DFT results

Task: estimate the GGA-PBE result for a sheet of Ga2SeTe2.
Answer: work function 4.84 eV

Q: What does GGA-PBEsol give for a two-dimensional crystal of S2Se2SnZr (+1.5% biaxial strain in its plane) (remark: doubtful)?
A: The work function is 6.07 eV.

Q: What does DFT-LDA give for a two-dimensional crystal of IrTaTe4 (-0.5% biaxial strain in its plane)?
A: The work function is 4.72 eV.

Q: What does r2SCAN meta-GGA give for a sheet of NbW2S3Se3 (remark: doubtful)?
A: The work function is 5.92 eV.

Q: What does GGA-PBEsol give for a two-dimensional crystal of Se4SnTa?
A: The work function is 5.34 eV.

Q: What does GGA-PBEsol give for a two-dimensional crystal of SeTeTi (remark: doubtful)?
A: The work function is 5.02 eV.

Task: estimate the HSE06 hybrid DFT result for a two-dimensional crystal of SSeTi (remark: doubtful: this k-mesh is coarse for a metal).
Answer: work function 5.20 eV

Task: estimate the RPBE+SOC result for a sheet of GeSb2Te4 (remark: doubtful).
Answer: work function 4.44 eV

Q: What does r2SCAN+rVV10 give for a two-dimensional crystal of MoNbS3Se (remark: doubtful)?
A: The work function is 6.14 eV.

Q: What does GGA-PBE give for a sheet of MoReS4 (-1.6% biaxial strain in its plane)?
A: The work function is 4.51 eV.

Q: What does GGA-PBE give for a two-dimensional crystal of S2Se2TaW (+0.8% uniaxial strain in its plane, at right angles to a shortest lattice vector) (remark: doubtful)?
A: The work function is 5.53 eV.

Q: What does HSE03 give for a two-dimensional crystal of CrNbTe4 (remark: doubtful: this k-mesh is coarse for a metal)?
A: The work function is 4.84 eV.

Q: What does r2SCAN+rVV10 give for a two-dimensional crystal of Re2S3Se (remark: doubtful: the cells may differ in a second way, such as a distortion that only some of them made, so their differences needn't come from the stated change)?
A: The work function is 4.60 eV.

Q: What does GGA-PBE give for a two-dimensional crystal of Br2CoS2W (remark: doubtful)?
A: The work function is 4.89 eV.

Task: estimate the HSE06 hybrid DFT result for a two-dimensional crystal of MoS6TiZr (remark: doubtful: this k-mesh is coarse for a metal).
Answer: work function 6.36 eV

Q: What does MS2 give for a two-dimensional crystal of S2Ta?
A: The work function is 6.05 eV.

Q: What does PW91 give for a two-dimensional crystal of Se4TaZr (+3.2% biaxial strain in its plane)?
A: The work function is 5.02 eV.

Task: estimate the HSE06 hybrid DFT result for a two-dimensional crystal of S4Se2Sn2V (remark: doubtful).
Answer: work function 6.26 eV

Q: What does GGA-PBE give for a two-dimensional crystal of AsInS4 (+1% biaxial strain in its plane)?
A: The work function is 6.21 eV.

Q: What does PBEsol+SOC give for a two-dimensional crystal of Hf3Se4Te4Ti (remark: doubtful)?
A: The work function is 4.93 eV.

Q: What does PBEsol+SOC give for a two-dimensional crystal of MgSe3Si (remark: doubtful)?
A: The work function is 6.24 eV.

Q: What does GGA-PBEsol give for a two-dimensional crystal of AsNbSe4 (remark: doubtful)?
A: The work function is 5.29 eV.

Task: estimate the AM05 result for a two-dimensional crystal of Pt3Se4Te2 (remark: doubtful).
Answer: work function 4.73 eV

Task: estimate the LDA+SOC result for a two-dimensional crystal of TaTe4W (+2% biaxial strain in its plane).
Answer: work function 5.11 eV